{"formula": "Sr2IrBiO6", "sg": "P-1", "xc": "DFT (LDA)", "remark": "not the ground state; doubtful: it includes the strain energy of another functional's geometry", "formation energy [eV atom⁻¹]": -2.16}
{"formula": "Fe5CoRh2", "sg": "I4/mmm, #139", "xc": "TM", "remark": "doubtful: it includes the strain energy of another functional's geometry", "formation energy [eV atom⁻¹]": -0.05}
{"formula": "SrRuAgP", "sg": "P4/nmm", "xc": "DFT-PBEsol", "theoretical energy gap [eV]": 0.00}
{"formula": "ordered YSc1.5In0.5N3", "sg": "Pmm2, #25", "case": "neutral vacancy on the scandium sublattice (site 1 of 3), 24-atom cell, from the pure elements", "xc": "DFT (r2SCAN)", "E_form [eV]": 10.11}
{"formula": "NbGe2", "sg": "P3212, #153", "case": "bismuth atom occupying a germanium lattice site, 1 in 18", "xc": "DFT-PBEsol", "substitutional energy [eV]": 1.84}
{"formula": "MgCdZn2O4", "sg": "I-42m", "case": "neutral Cd vacancy, 32-atom cell", "xc": "M08-SO", "M_tot per cell [μB]": 2, "maximum local spin moment [μB]": 0.437}
{"formula": "BaFeAl3", "sg": "Pm-3m, #221", "xc": "hybrid DFT (HSE06)", "N(E) within ~0.4 eV of EF [states/eV per atom]": 0.290}
{"formula": "Y6BiSe5", "sg": "C2/m, #12", "case": "(010)-oriented surface, 6.1 Å film", "xc": "hybrid DFT (HSE06)", "workfunction [eV]": 2.68}
{"formula": "MgYSc4Se8", "sg": "R3m, #160", "case": "neutral antisite magnesium on the selenium sublattice (next to 1 Mg and 3 Sc), 28-atom cell", "xc": "DFT (LDA)", "N(E) within ~0.4 eV of EF [states/eV per atom]": 0.631}
{"formula": "TaMoS3Se", "sg": "P3m1, #156", "case": "neutral antisite molybdenum on the sulfur sublattice (site 3 of 6), 36-atom cell, from the pure elements", "xc": "rev-vdW-DF2", "remark": "doubtful: it includes the strain energy of another functional's geometry", "E_form [eV]": 4.25}
{"formula": "MgPb2SnSe4", "sg": "C2/m, #12", "case": "(010)-oriented surface, 10.4 Å film", "xc": "HSE12", "theoretical direct gap Eg,dir [eV]": 1.049}
{"formula": "rock-salt InSe", "sg": "Fm-3m, #225", "case": "niobium atom occupying an indium lattice site, 1 in 16", "xc": "hybrid DFT (HSE06)", "remark": "doubtful", "substitutional energy [eV]": -0.15}
{"formula": "Pt2Cu", "sg": "C2/m, #12", "xc": "DFT (r2SCAN)", "unit cell dimension a [Å]": 9.343, "length of lattice vector b [Å]": 5.458, "c-axis lattice parameter [Å]": 6.688, "conventional unit-cell parameter β [°]": 90.37}
{"formula": "Ta6Zn7", "sg": "R-3m", "xc": "DFT (r2SCAN)", "mean atomic volume [Å³/atom]": 15.3}
{"formula": "α-Co", "sg": "P63/mmc, #194", "case": "(0001)-oriented surface, 6.0 Å film", "xc": "DFT (LDA)", "net magnetization [μ_B/atom]": 1.61}
{"formula": "Cs2CuMnCl6", "sg": "I4/mmm, #139", "case": "neutral vacancy on the cesium sublattice, 30-atom cell", "xc": "DFT (LDA)", "theoretical largest gap near EF [eV]": 0.442, "theoretical HOMO-LUMO gap [eV]": 0.000}
{"formula": "Ru6IrAg", "sg": "P4/mmm, #123", "case": "neutral vacancy on the silver sublattice, 32-atom cell", "xc": "HISS", "N(E) within ~0.4 eV of EF [states/eV per atom]": 0.850}
{"formula": "Sc3TiIr4", "sg": "P4/mmm", "case": "(110) surface, 4.4 Å film", "xc": "DFT-PBEsol", "N(E) within ~0.2 eV of EF [states/eV per atom]": 0.597}
{"formula": "Ba2Ni3PdP8", "sg": "P-4m2, #115", "xc": "DFT-PBEsol", "formation energy [eV atom⁻¹]": -0.75}
{"formula": "PtNiAl2", "case": "(110) film, about 8 Å thick, with Fe for the outermost Al", "xc": "DFT-PBEsol", "N(E) within ~0.2 eV of EF [states/eV per atom]": 0.998, "spin polarisation of the electronic states near the Fermi level [%]": -60.60, "maximum local spin moment [μB]": 3.162}
{"formula": "NbWB", "sg": "Cmcm, #63", "case": "(100)-oriented surface, 8.1 Å film", "xc": "hybrid DFT (HSE06)", "remark": "doubtful: it includes the strain energy of another functional's geometry", "γ_surf [J m-2]": 4.41}
{"formula": "zinc-blende BePo", "sg": "F-43m", "case": "(110) surface, 8.2 Å film", "xc": "TASK", "electron affinity [eV]": 2.35}
{"formula": "ordered RbCl0.8I0.2", "sg": "C2/m, #12", "case": "(100)-oriented surface, 13.6 Å film", "xc": "DFT (LDA)", "electron affinity [eV]": 1.46}
{"formula": "M-type GdTaO4", "sg": "C2/c, #15", "case": "(110)-oriented surface, 9.6 Å film", "xc": "DFT-PBEsol", "γ_surf [J m-2]": 1.07}
{"formula": "double perovskite Ca2FeReO6", "case": "(010)-oriented surface, 5.5 Å film", "xc": "DFT (r2SCAN)", "remark": "doubtful", "electron affinity [eV]": 4.04}
{"formula": "CaNi2P2O8", "sg": "R-3, #148", "case": "neutral vacancy on the oxygen sublattice (3-fold site), 52-atom cell, from the pure elements", "xc": "r2SCAN+rVV10", "remark": "doubtful: it includes the strain energy of another functional's geometry", "E_form [eV]": 4.62}
{"formula": "Cr8Ru", "sg": "I4/mmm, #139", "xc": "DFT (r2SCAN)", "N(E) within ~0.4 eV of EF [states/eV per atom]": 0.864}
{"formula": "BaRuIrAs2", "case": "(100) film, about 8 Å thick, with Cu for the outermost Ru", "xc": "HSEsol", "theoretical energy gap [eV]": 0.00}
{"formula": "CrAs2", "sg": "C2/m, #12", "xc": "v2-sregTM", "N(E) within ~0.2 eV of EF [states/eV per atom]": 0.420}
{"formula": "In4GaAl2As7", "sg": "Cm, #8", "case": "neutral vacancy on the arsenic sublattice (site 4 of 7), 42-atom cell", "xc": "DFT (r2SCAN)", "average outward relaxation of the first-neighbor shell around the defect [Å]": -0.248, "maximum change in position of a host atom [Å]": 0.480}
{"formula": "Ba3NF3", "sg": "P21/m, #11", "xc": "DFT-PBEsol", "electron effective mass m* [m₀]": 0.67}
{"formula": "ordered ZrTiGe0.5Si0.5", "sg": "P4mm, #99", "case": "aluminum atom occupying a silicon lattice site, 1 in 4", "xc": "DFT-PBEsol", "substitutional energy [eV]": 1.77}